{"compound": "C2CuN2Se2", "space_group": "C2/m, #12", "method": "DFT (LDA)", "electronic density of states near the Fermi level (within about 0.4 eV) [states/eV per atom]": 0.271, "spin polarization near the Fermi level [%]": -0.89, "maximum local spin moment [μB]": 0.142}
{"compound": "Al6CuRu2", "space_group": "C2/m, #12", "system": "Immm atomic arrangement", "method": "optB88-vdW", "electronic density of states near the Fermi level (within about 0.4 eV) [states/eV per atom]": 0.473}
{"compound": "Pd2USi2", "space_group": "I4/mmm, #139", "system": "biaxially strained by +1.2% in the (001) plane", "method": "DFT (LDA)", "electronic density of states near the Fermi level (within about 0.4 eV) [states/eV per atom]": 1.557, "strain energy per atom [meV/atom]": 3.177, "average in-plane stress (tensile positive) [GPa]": 2.312}
{"compound": "Ni5Pt7", "space_group": "Pmm2, #25", "method": "DFT-r2SCAN", "electronic density of states near the Fermi level (within about 0.4 eV) [states/eV per atom]": 0.816, "spin polarization near the Fermi level [%]": -38.67, "maximum local spin moment [μB]": 1.079}
{"compound": "BiIn2IrO8", "space_group": "Cmmm, #65", "method": "DFT-PBEsol", "electronic density of states near the Fermi level (within about 0.4 eV) [states/eV per atom]": 0.284, "spin polarization near the Fermi level [%]": 11.39, "maximum local spin moment [μB]": 0.795}
{"compound": "Ta4BaC6", "space_group": "P4/mmm, #123", "method": "DFT-HSE06", "electronic density of states near the Fermi level (within about 0.4 eV) [states/eV per atom]": 0.349}
{"compound": "Nb12InAl3", "space_group": "Pmmm", "system": "+1.5% uniaxial strain along [010]", "method": "DFT-PBEsol", "remark": "doubtful: the average over energy may be far from the value at the Fermi level itself, and can even change the other way", "electronic density of states near the Fermi level (within about 0.4 eV) [states/eV per atom]": 1.185}
{"compound": "Pt9Zr2Mg", "space_group": "P4/mmm, #123", "system": "biaxially strained by +2% in the (110) plane", "method": "OFR2", "electronic density of states near the Fermi level (within about 0.4 eV) [states/eV per atom]": 0.565}
{"compound": "TlAlIn6La8", "space_group": "Fmm2, #42", "method": "DFT-r2SCAN", "electronic density of states near the Fermi level (within about 0.4 eV) [states/eV per atom]": 0.994}
{"compound": "Zn2MnBa2As2O2", "space_group": "I4/mmm, #139", "system": "↑↓↑↓ spin stacking of (110) planes", "method": "WC", "electronic density of states near the Fermi level (within about 0.4 eV) [states/eV per atom]": 0.142, "maximum local spin moment [μB]": 4.154}
{"compound": "Sc5SiSe4S", "space_group": "C2/m, #12", "system": "(001) plane strained biaxially by -3%, remaining dimensions unchanged", "method": "DFT-r2SCAN", "electronic density of states near the Fermi level (within about 0.4 eV) [states/eV per atom]": 0.217, "strain energy per atom [meV/atom]": 25.81, "average in-plane stress (tensile positive) [GPa]": -6.709}
{"compound": "Cd7S6Te", "space_group": "R-3m, #166", "method": "DFT-PBEsol", "electronic density of states near the Fermi level (within about 0.4 eV) [states/eV per atom]": 0.122}
{"compound": "Mn3Ni", "space_group": "P-4m2", "method": "DFT-PBEsol", "electronic density of states near the Fermi level (within about 0.4 eV) [states/eV per atom]": 1.193, "maximum local spin moment [μB]": 1.160}
{"compound": "ordered In2CS0.5Te0.25Se0.25", "space_group": "Imm2, #44", "method": "AM05", "electronic density of states near the Fermi level (within about 0.4 eV) [states/eV per atom]": 0.259}
{"compound": "ZrV3S3Se5", "space_group": "Cm, #8", "system": "at the lattice parameters of Hf3ZrS3Se5", "method": "rev-vdW-DF2", "electronic density of states near the Fermi level (within about 0.4 eV) [states/eV per atom]": 0.681, "spin polarization near the Fermi level [%]": 80.90, "maximum local spin moment [μB]": 1.316}
{"compound": "Zr4GaB", "space_group": "P4/mcc", "method": "DFT-PBEsol", "electronic density of states near the Fermi level (within about 0.4 eV) [states/eV per atom]": 1.067}
{"compound": "GaIn2Zn2Ge", "space_group": "P1, #1", "method": "SOGGA", "electronic density of states near the Fermi level (within about 0.4 eV) [states/eV per atom]": 0.354}
{"compound": "ZrPtGe", "space_group": "Pnma", "system": "-1% biaxial strain in the (001) plane", "method": "DFT-PBEsol", "electronic density of states near the Fermi level (within about 0.4 eV) [states/eV per atom]": 0.279, "strain energy per atom [meV/atom]": 3.632, "average in-plane stress (tensile positive) [GPa]": -3.317}
{"compound": "LuSe2", "space_group": "Pmmn, #59", "system": "+3% axial strain along [100] at fixed cross-section", "method": "DFT-PBEsol", "remark": "doubtful: the cells may differ in a second way, such as a distortion that only some of them made, so their differences needn't come from the stated change", "electronic density of states near the Fermi level (within about 0.4 eV) [states/eV per atom]": 0.071, "uniaxial stress (+ tensile, − compressive) [GPa]": 2.252}
{"compound": "In3Ni8Ag", "space_group": "R3m, #160", "system": "P = 2.5 GPa", "method": "DFT-r2SCAN", "electronic density of states near the Fermi level (within about 0.4 eV) [states/eV per atom]": 1.016}
{"compound": "SnZn5Se3TeS2", "space_group": "Cm", "method": "DFT-PBEsol", "electronic density of states near the Fermi level (within about 0.4 eV) [states/eV per atom]": 0.167}
{"compound": "Al8Ta2W", "space_group": "C2/m, #12", "system": "-3% axial strain in the [001] direction", "method": "AM05", "electronic density of states near the Fermi level (within about 0.4 eV) [states/eV per atom]": 0.394}
{"compound": "Ni5Pt6Si", "space_group": "Cmmm, #65", "method": "HISS", "remark": "doubtful: the run may have ended in a false, metastable or unconverged electronic or spin state", "electronic density of states near the Fermi level (within about 0.4 eV) [states/eV per atom]": 0.317, "spin polarization near the Fermi level [%]": -30.97, "maximum local spin moment [μB]": 1.343}
{"compound": "Au3CuNi2Pt6Ir4", "space_group": "P1, #1", "system": "P = 6 GPa", "method": "DFT-HSE06", "electronic density of states near the Fermi level (within about 0.4 eV) [states/eV per atom]": 0.646}